Crystal	Symmetry	Case	Method	Remark	Specific surface energy [J/m²]
C2OTi4	C2/m, No. 12	(001) face, film thickness 4.6 Å	r2SCAN+D3(BJ)	-	2.60
STe4Zn5	Imm2, No. 44	(100) face, film thickness 6.3 Å	LDA	doubtful: it includes the strain energy of another functional's geometry	0.43